First-principles data

When CaC2-type YC$_2$ (crystal structure from r2SCAN) is calculated with r2SCAN + Boltzmann transport with a constant mean free path (remark: not checked against measurements), the Δρ$_⊥$/ρ$_0$ (orbital, averaged over three axes, Bλ = 100 T·nm) is 0.89 %, the Δρ$_⊥$/ρ$_0$ (orbital, averaged over three axes, Bλ = 1000 T·nm) is 15 %, the relative resistivity change from orbital motion in a longitudinal magnetic field, averaged over three axes at Bℓ = 100 T nm is 0.16 % and the relative resistivity change from orbital motion in a longitudinal magnetic field, averaged over three axes at Bℓ = 1000 T nm is 3.5 %.
When scission of surface-bound COOH into surface-bound CO and OH on Ru(10-15) is calculated with r2SCAN+rVV10//rev-vdW-DF2 (remark: the same calculation in rev-vdW-DF2 missed its lab check), the energy barrier for the surface reaction from the adsorbed initial state is 0.42 eV.
We ran r2SCAN+rVV10//rev-vdW-DF2 on the AlH$_2$Cl* → AlH$_2$* + Cl* step on the Al-terminated γ-TiAl(110) slab (remark: the same calculation in rev-vdW-DF2 missed its lab check; the slab's lower magnetic state isn't used) and found that its apparent activation energy relative to the gas-phase reactant is -1.73 eV.
When a freestanding (100)-oriented tetragonal HfO$_2$ (P42/nmc) thin film with a thickness of 8 cation layers (Miller indices referred to a 3.6 × 3.6 × 5.2 Å cell, 4 H$_2$O adsorbed per 37 Å² surface cell on each side) is calculated with one-shot HSE06 on r2SCAN+rVV10 orbitals and geometries (remark: the same calculation in r2SCAN+rVV10 missed its lab check; it may have no barrier to the lower form; only metastable), the surface energy γ (mean of both faces, relative to the crystal and free H2O at 0 K) is -0.40 J m-2.
We ran r2SCAN molecular dynamics on the recoil ejection of SiCl from the surface of chlorine-terminated silicon (100) in the 2×1 reconstruction (one Cl at each end of every dimer) (single trajectory, recoil energy 9.525 eV, whole SiCl group kicked along the outward surface normal, 3 Si–Si bonds to the surface, group's Si atom 1.94 Å below the topmost atom, 1.18 nm² cell, 0 K) and found that its magnetic moment summed over the atomic spheres of the SiCl at 120.16 fs is 0.16 μ_B and its magnetic moment summed over the atomic spheres of the SiCl at 153.35 fs is 0.24 μ_B.
When the reaction MoCl5 → MoCl5* (in which the surface's Si-N bond parts) on amorphous Si$_3$N$_4$ film surface with NH$_2$ and NH site densities of 4.3 and 4.3 nm⁻², respectively (10 Pa gas pressure, 1.16 nm² cell) is calculated with transition-state theory on r2SCAN+rVV10 (remark: this method missed its lab check on sticking probabilities; includes a surface proton's move; its edge-sharing tetrahedra may be unusually reactive; one patch of a glass that a learned potential made; the product can fall back, so it assumes a further step that takes 1 s; the slab has a lower form; with estimated vibrations), the common logarithm of the net per-site reaction rate in s⁻¹ at 150 °C, competition from other reactions ignored is -9.4, the common logarithm of the net per-site reaction rate in s⁻¹ at 250 °C, competition from other reactions ignored is -7.6, the common logarithm of the net per-site reaction rate in s⁻¹ at 350 °C, competition from other reactions ignored is -6.4 and the common logarithm of the net per-site reaction rate in s⁻¹ at 450 °C, competition from other reactions ignored is -5.5.
When the dissociation of SiHOCH(CH$_2$N(CH$_3$)$_2$)(CH$_3$)* into SiOCH(CH$_2$N(CH$_3$)$_2$)(CH$_3$)* and H* on Ni(111) is calculated with harmonic transition-state theory on rev-vdW-DF2 (remark: this method missed its lab check on barriers), the 200 °C forward rate constant, log10(k/s⁻¹) is 13.0, the 300 °C forward rate constant, log10(k/s⁻¹) is 13.0, the 400 °C forward rate constant, log10(k/s⁻¹) is 13.1 and the 300 °C reverse rate constant per site at unit coverages, log10(k/s⁻¹) is 9.6.
When an O atom (bonded to 1 H at 0.99 Å, 1 Zn at 1.94 Å and 2 In at 2.15 to 2.35 Å; bonded to the added H; 4.8 Å into the amorphous InGaZnO4 from the interface) at Mg on Ga's site with added H (charge 0; 4.3 Å into the amorphous InGaZnO4 from the interface) in a stack of SiO$_2$ on InGaZnO$_4$ (both amorphous, model 2) is calculated with HSE06 ΔSCF (remark: atoms' shifts narrowly missed their lab check; one small model of the interface), the ΔE$_B$(O 1s) referenced to the average line position inside the a-InGaZnO$_4$ layer without the defect is 1.85 eV.
We ran B2GP-PLYP-D3(BJ)//ωB97X-D3(BJ) on the gas-phase dissociative electron attachment e⁻ + AsO2H → AsO2⁻ + H (remark: not checked against measurements) and found that its E$_{th}$ (thermochemical, 0 K) is -1.12 eV.
We ran r2SCAN+rVV10 on Gd-substituted wurtzite Ga$_{0.75}$Sc$_{0.25}$N (16.7% cation-site substitution) (fully relaxed, single Ga$_{28}$Sc$_{12}$Gd$_8$N$_{48}$ SQS, single domain) and found that its clamped-ion e33 is -0.83 C/m², its relaxed-ion minus clamped-ion piezoelectric constant e33 is 2.93 C/m² and its clamped-ion elastic modulus C33 is 327 GPa.
When the gas-phase reaction Pt(CO)3(PMe3) → Pt(CO)3 + PMe3 is calculated with a collision-limit estimate on r2SCAN-D4//PBE0-D3(BJ) (remark: not checked against measurements), the log₁₀ of the upper-bound high-pressure-limit rate coefficient in s⁻¹ at 200 °C is 5.1, the log₁₀ of the upper-bound high-pressure-limit rate coefficient in s⁻¹ at 300 °C is 7.5 and the log₁₀ of the upper-bound high-pressure-limit rate coefficient in s⁻¹ at 400 °C is 9.2.
When the reaction Al* + 3 Hacnac(g) → Al vacancy holding 3 H + Al(acnac)3(g) (acnac = 4-iminopent-2-en-2-olate) at a top Al atom (originally bonded to 3 O) on clean a-Al$_2$O$_3$ (cell area 1.11 nm²) is calculated with RPBE//r2SCAN+rVV10 (remark: r2SCAN+rVV10 missed its lab check on which materials etch; one patch of a glass that a learned potential made), the net reaction energy per atom removed is -1.85 eV.
We ran ωB97M-V//ωB97X-D3(BJ) on gas-phase SnH$_2$(NH$_2$) fragmentation yielding SnH$_2$ and NH$_2$ (remark: not checked against measurements) and found that its energy required to break the bond at T = 0 K is 2.08 eV.
When an O atom (bonded to 3 In and 1 Zn; 3.86 Å from the defect) at an O vacancy holding one H (charge -1; as H on metal; the missing O was bonded to 3 In and 1 Zn; nearest metals Zn at 1.8 Å, In at 1.8 Å, In at 2.2 Å, Zn at 2.9 Å and In at 3.2 Å) in a-InZnO (In:Zn = 2:1) is calculated with LAK on r2SCAN geometries (remark: such values missed their lab check; a learned potential made the glass; it may ionize in a larger cell; metals trap two of the electrons, and in HSE06 such forms are almost never as stable as charge +1), the ¹⁷O QCC (C_Q) is -1.13 MHz.
We ran HSE06 ΔSCF on r2SCAN geometries on a Ga atom (with a share of the trapped electrons; neighbours O at 1.88, 1.89 and 1.91 Å; nearest metal In at 2.79 Å; 3.29 Å from the defect) at interstitial H (charge -1; as a hydroxyl; nearest metals Ga at 2.6 Å, Zn at 2.6 Å, Zn at 2.8 Å, In at 2.9 Å and In at 3.1 Å) in glassy InGaZnO$_4$ (remark: not checked against measurements; a learned potential made the glass; metals trap two of the electrons, and in HSE06 such forms are almost never as stable as charge +1; without the cell's charged background, about 0.2 eV higher per unit of positive charge) and found that its ΔBE(Ga 2p) relative to the Ga mean in the defect-free film is -0.54 eV.
When a suspended (10-10)-oriented film, 1.12 nm in thickness, of MoP in No. 187 (asymmetric slab of 8 atomic layers, ordered F adlayer of 9.7 atoms/nm² on the P-terminated top surface, T = 300 K, transport along [1-210]) is calculated with DFT (r2SCAN) (remark: not checked against measurements), the conductance per unit width in the ballistic limit is 7.75 G₀/nm, the G$_{ballistic}$/A is 0.536 ×10¹⁵ S/m², the area-normalized ballistic conductance relative to bulk is 0.893, the σ/σ$_{bulk}$ in the constant relaxation time approximation with τ = τ$_{bulk}$ is 0.618 and the fraction of the adsorbate-free film's ballistic conductance along the same lattice direction is 0.968.
When Mg-substituted wurtzite ZnO (66.7% cation-site substitution) ((0001) thin film under +2% biaxial strain, one quasirandom Mg$_{32}$Zn$_{16}$O$_{48}$ supercell) is calculated with r2SCAN+rVV10 (remark: not checked against measurements), the longitudinal acoustic velocity along c (open circuit) is 6.67 km/s.
We ran transition-state theory on r2SCAN+rVV10 on ethanethiol adsorbed on clean Mo(110) (supercell area of 1.12 nm²) and found that its Arrhenius activation energy for molecular desorption (250 °C) is 1.82 eV, its log10 of the pre-exponential factor for molecular desorption in s⁻¹ at 250 °C is 17.3, its log10 k$_{des}$ (k$_{des}$ in s⁻¹) for desorption of the intact molecule at 150 °C is -4.4, its log10 k$_{des}$ (k$_{des}$ in s⁻¹) for desorption of the intact molecule at 250 °C is -0.2, its log10 k$_{des}$ (k$_{des}$ in s⁻¹) for desorption of the intact molecule at 350 °C is 2.6 and its log10 k$_{des}$ (k$_{des}$ in s⁻¹) for desorption of the intact molecule at 450 °C is 4.6.
We ran DFT (r2SCAN) on Sc replacing Al at the I$_2$ fault, (0001) plane, in AlN in No. 186 (charge state 0) and found that its net atomic charge of Sc from Bader analysis, site nearest the fault plane is 1.87 e, its nearest-neighbour distance of Sc at the site closest to the fault plane is 2.041 angstrom, its Bader charge of Sc far from the fault is 1.88 e, its distance between Sc and its closest neighboring atom, far from the fault is 2.04 angstrom and its relaxation volume at a bulk-like site far from the fault plane is 7.1 Å^3.
When one Ar atom in hydrogenated amorphous carbon (a-C:H, 36 at.% H, C$_{96}$H$_{54}$ cell) (most favorable site in one cell, center to nearest glass atom 2.8 Å before insertion, shortest contact after insertion 2.80 Å for Ar–H, no thermal motion) is calculated with r2SCAN+rVV10 (remark: the glass is a bond-switching model), the Bader topological charge of Ar is -0.01 e, the maximum atomic displacement of the glass is 0.07 angstrom and the strain energy of the glass network is 0.00 eV.
When a free-standing (112) film of 6 cation layers cut from anatase (I41/amd) TiO2 (with 1 × (3 O replaced by 2 N) on each face per 29 Å² cell) is calculated with r2SCAN+rVV10 (remark: not checked against measurements), the in-plane surface stress τ in the direction of the 5.34 Å cell vector (positive in tension) is 3.91 N/m, the surface stress ⊥ 5.34 Å cell edge (+ tensile, − compressive) is 7.85 N/m and the absolute off-diagonal component of the surface stress tensor, with one axis along the 5.34 Å cell edge is 0.01 N/m.
We ran DD-RSH-CAM on an As interstitial ($\mathrm{As_{i}}$) in 1T-HfS$_2$ in No. 164 (remark: the guest may have taken a host atom's site) and found that its distance between As and its nearest neighbor S in the +3 charge state is 2.28 angstrom.
We ran ωB97M-V/SMD//B3LYP-D4 with no outer waters on the aqueous species RuF4(OH)2²⁻ (S = 1 state in an octahedral environment) and found that its highest occupied MO energy is -8.823 eV, its E$_{LUMO}$ (possibly a diffuse state) is -0.288 eV, its implicit-solvent free energy of solvation is -882.6 kJ/mol and its molecular dipole moment referenced to the center of mass is 4.23 D.
We ran rev-vdW-DF2 on the elementary step CHNH* → HCN* + H* at the Al/Rh-terminated (110) surface of RhAl (remark: further bonds break past the saddle) and found that its N-H bond length in the transition state (breaking bond) is 1.63 angstrom, its ν‡ (magnitude of the imaginary frequency, fixed slab) is 455 cm⁻¹, its net Bader charge of the adsorbate at the transition state is -0.51 e and its ZPE(TS) − ZPE(reactant state) is -0.26 eV.